| crystal | symmetry | case | functional | remark | highest Γ-point phonon frequency [1/cm] |
|---|---|---|---|---|---|
| Hg2STe | Pmn21 | at 1.5 GPa | Stillinger-Weber (force field) | without LO-TO splitting | 347 |